DFT results

At the RPBE level, a single W adatom on Ir(110) (remark: the same calculation in r2SCAN+rVV10 missed its lab check on metal adatoms) shows an adatom adsorption energy, E_ads = E(slab+atom) − E(slab) − E(atom) of -7.126 eV.
According to r2SCAN+rVV10, a single N adatom on Al(110) (remark: not checked against measurements) has an adatom adsorption energy, E_ads = E(slab+atom) − E(slab) − E(atom) of -6.206 eV.
According to rev-vdW-DF2, a single Ti adatom on 1L-MoSe2 (remark: the same calculation in r2SCAN+rVV10 missed its lab check on metal adatoms; a closer site of lower spin may have been missed) has an adatom adsorption energy, E_ads = E(slab+atom) − E(slab) − E(atom) of -2.187 eV.
According to rev-vdW-DF2, a single Zr adatom on bare α-quartz SiO2(0001), closed by siloxane bridges (remark: the same calculation in r2SCAN+rVV10 missed its lab check on metal adatoms) has an adatom adsorption energy, E_ads = E(slab+atom) − E(slab) − E(atom) of -0.464 eV.
At the DFT (PBEsol) level, a single Ni adatom on Ta(110) under 3% of biaxial compression (remark: the same calculation in r2SCAN+rVV10 missed its lab check on metal adatoms) shows an adatom adsorption energy, E_ads = E(slab+atom) − E(slab) − E(atom) of -5.581 eV.
According to rev-vdW-DF2, an isolated Ir adatom on single-layer hexagonal BN (remark: the same calculation in r2SCAN+rVV10 missed its lab check on metal adatoms; functionals disagree on its spin) has an adatom adsorption energy, E_ads = E(slab+atom) − E(slab) − E(atom) of -1.318 eV.
According to DFT (PBEsol), a single zinc atom supported on bare α-Al2O3(0001) (remark: the same calculation in r2SCAN+rVV10 missed its lab check on metal adatoms) has an adatom adsorption energy, E_ads = E(slab+atom) − E(slab) − E(atom) of -0.315 eV.
At the DFT (PBEsol) level, Cu/Nb(100) (single adatom) (remark: the same calculation in r2SCAN+rVV10 missed its lab check on metal adatoms) shows an adatom adsorption energy, E_ads = E(slab+atom) − E(slab) − E(atom) of -3.943 eV.
According to HSE06+D3(BJ)//r2SCAN+rVV10, a lone Zr adatom on an octahedrally coordinated (1T) SnS2 monolayer (remark: the same calculation in r2SCAN+rVV10 missed its lab check on metal adatoms; the program warned about an electronic state; may depend on the cell and k-mesh) has an adatom adsorption energy, E_ads = E(slab+atom) − E(slab) − E(atom) of -6.284 eV.
At the HSE06+D3(BJ)//r2SCAN+rVV10 level, one Y adatom on adsorbate-free anatase TiO2(101) (remark: the same calculation in r2SCAN+rVV10 missed its lab check on metal adatoms; the adatom is metastable, as it's lower once it enters or rearranges the surface; the program warned about an electronic state) shows an adatom adsorption energy, E_ads = E(slab+atom) − E(slab) − E(atom) of -5.411 eV.
At the rev-vdW-DF2 level, an isolated C adatom on clean, distorted cubic TaN(100) (remark: not checked against measurements; the adatom is metastable, as it's lower once it enters or rearranges the surface; a soft, vacancy-free slab, unlike the real crystal) shows an adatom adsorption energy, E_ads = E(slab+atom) − E(slab) − E(atom) of -7.208 eV.
According to RPBE, an isolated Mn adatom on Mo(110) under 3% biaxial compressive strain (remark: the same calculation in r2SCAN+rVV10 missed its lab check on metal adatoms) has an adatom adsorption energy, E_ads = E(slab+atom) − E(slab) − E(atom) of -2.867 eV.